Calculated properties

Task: estimate the r2SCAN+rVV10 result for Pt(001) on an IrO2(110) substrate.
Answer: interfacial work of separation 2.34 J/m^2, W_adh (upper limit 2 × metal surface energy) 2.34 J/m^2, Young–Dupré contact angle 94 ° and metal–substrate distance 1.56 angstrom

Task: estimate the r2SCAN+rVV10 with HSE06 band edges result for B1 LiH(100)/cubic ZnS(110).
Answer: valence band discontinuity ΔEv (positive if higher in the film) -0.17 eV and conduction band discontinuity ΔEc (positive if higher in the film) 0.39 eV